DFT results

At the PBE0 level, a neutral vacant bromine site (next to 1 Li) in Cs₄LiFeBr₈ (P4/mmm, tetragonal) (supercell size: 28 atoms) shows a calculated gap between filled and empty levels of 1.057 eV, a net spin moment of the cell of 7 μB and a largest spin moment on one atom of 3.413 μB. According to PBE+D3, tellurantimony (Sb₂Te₃) has a calculated gap between filled and empty levels of 0.124 eV.